Simulation summary

Ca4S3F2 (space group R-3m) by DFT (r2SCAN) → calculated bandgap 3.3 eV